the gas-phase dissociative electron attachment e⁻ + InHEt2 → InHEt⁻ + C2H5 was studied in PBE0-D3(BJ)//ωB97X-D3(BJ) (remark: not checked against measurements), where its 0 K thermochemical limit for the reaction equals 1.11 eV.

Within RPBE on r²SCAN+rVV10 geometries, free-standing defect-free h-BN monolayer with one Li adatom, at 6% biaxial tensile strain (remark: not checked against measurements) is found to have a trans-sheet penetration energy barrier measured from the as-landed position of 4.32 eV.

the gas-phase dissociative ionization e⁻ + GaPhCl2 → GaCl2⁺ + Ph + 2 e⁻ was studied in r²SCAN-D4//ωB97X-D3(BJ) (remark: not checked against measurements), where its 0 K thermochemical limit for the reaction equals 11.68 eV.

gaseous Pd(PF3)3 (name: tris(trifluorophosphine)palladium) was studied in ωB97X-D3(BJ), where its zero-point energy equals 0.842 eV.

an isolated pair of neutral Se and La atoms (lowest electronic state found, spin-unrestricted) was studied in scalar-relativistic r²SCAN, where its number of excess majority-spin electrons at a distance of 0.3 Å equals 1, its number of excess majority-spin electrons at a distance of 0.35 Å equals 1, its number of excess majority-spin electrons at a distance of 0.4 Å equals 1, its number of excess majority-spin electrons at a distance of 0.45 Å equals 1, its number of excess majority-spin electrons at a distance of 0.5 Å equals 1 and its number of excess majority-spin electrons at a distance of 0.6 Å equals 5.

An O atom (bonded to 2 In and 1 Zn; 3.57 Å from the defect) at interstitial H (charge -1; as H on metal; nearest metals In at 1.8 Å, Ga at 3.0 Å, Ga at 3.0 Å, In at 3.0 Å and Zn at 3.1 Å) in a-InGaZnO₄ (low density, 4.75 g/cc) was studied in r²SCAN (remark: such values missed their lab check; a learned potential made the glass; usually not the lowest form at this charge), where its ¹⁷O quadrupole coupling C_Q (eQV_zz/h) equals 4.51 MHz and its η (EFG) equals 0.86.

Within r²SCAN, the bound S–vacancy pair, with the vacancy on the Ti site, in titanium disilicide (TiSi₂) (Fddd) (S coordinated by 4 Ti and 6 Si, one Si displaced from its lattice site onto the Ti sublattice) is found to have an energy quantum of the softest of the three localised sulfur vibrations with the host held fixed of 27 meV, a S vibrational energy ħω (middle of three modes, frozen host lattice) of 28 meV and a ħω_max of the three S modes (fixed host) of 35 meV.

An O atom (bonded to 3 In and 1 Ga; 3.41 Å from the defect) at interstitial H (charge +1; as a hydroxyl; nearest metals In at 2.6 Å, In at 2.6 Å, Ga at 2.7 Å, In at 3.1 Å and Zn at 3.2 Å) in amorphous In-Ga-Zn oxide (In:Ga:Zn = 10:1:1) was studied in r²SCAN (remark: such values missed their lab check; a learned potential made the glass), where its ¹⁷O quadrupole coupling C_Q (eQV_zz/h) equals 2.21 MHz and its η (EFG) equals 0.72.

H-covered bcc Mo(110) (8.0 H/nm², random deposition followed by annealing) (2 structures sampled and averaged, surface repeat unit of 112 Å²) was studied in r²SCAN, where its d_Mo-H (mean, added atom–substrate bonds) equals 1.98 angstrom.

Within CCSD(T)//ωB97X-D3(BJ), the gas-phase dissociative ionization e⁻ + MgF(OH) → MgF + OH⁺ + 2 e⁻ (remark: not checked against measurements) is found to have a 0 K thermochemical limit for the reaction of 17.63 eV.

Within r²SCAN with HSE06 band edges, Naᵢ in low quartz (silicon dioxide) (growth conditions chosen to minimise the dopant's formation energy, Na chemical potential -0.95 eV referenced to the element) (remark: a lower state may be missing; not checked against measurements) is found to have a formation energy at the VBM for charge state +1 of -4.07 eV and an E_form (EF at midgap) of -0.17 eV.

a supported Sb_4 cluster on a single layer of MoS₂ (most stable cluster geometry obtained, surface reaction not included) was studied in rev-vdW-DF2 (remark: the same calculation in r2SCAN+rVV10 missed its lab check), where its Eb/n relative to isolated adatoms (positive = attractive) equals 2.08 eV, its dissociation energy for loss of one atom as an isolated adatom equals 3.41 eV, its Eb = (E_slab + n E_atom − E_cluster/slab)/n equals 2.58 eV and its energy to split into supported clusters of 2 and 2 atoms equals 2.91 eV.

The reaction HF(g) → F(surface) + 1/2 H2(g) on Al(110) surface carrying 13.3 adsorbed fluorine atoms per nm², with no termination before adsorption (0.90 nm² supercell) was studied in rev-vdW-DF2//r²SCAN+rVV10 (remark: r2SCAN+rVV10 missed its lab check; a rebuilt layer, which a real surface needn't reach), where its mean energy change of the reaction on going from zero to this coverage equals -1.87 eV.

Pt₅Se₄ (P2₁/c) (r²SCAN geometry, b < a < c setting) was studied in GGA-PBEsol, where its ρ×λ figure of merit (constant mean free path, from the isotropic average of the conductivity tensor) equals 23.6 ×10⁻¹⁶ Ω m².

Within transition-state theory on rev-vdW-DF2//r²SCAN+rVV10, the reaction BH3(g) → BH2* + H* (dissociative adsorption) at the two atoms of one dimer (bare Si and bare Si) on clean Si(001)-(2×1) with a single subsurface C dopant atom just under the site (2.36 nm² supercell) (remark: r2SCAN+rVV10 missed its lab check on barriers) is found to have a base-10 logarithm of the rate constant (s⁻¹) at 400 °C, with the adsorbed state as the initial state of 11.4, a base-10 logarithm of the rate constant (s⁻¹) at 600 °C, with the adsorbed state as the initial state of 11.7, a base-10 logarithm of the rate constant (s⁻¹) at 800 °C, with the adsorbed state as the initial state of 11.9 and a base-10 logarithm of the rate constant (s⁻¹) at 1000 °C, with the adsorbed state as the initial state of 12.1.

The reaction HfCl4 → HfCl3* + Cl* (dissociative adsorption) on clean TiN(100) (1.16 nm² supercell) was studied in r²SCAN+rVV10 (remark: not checked against measurements), where its adsorption energy before reaction (negative if bound) equals -3.68 eV.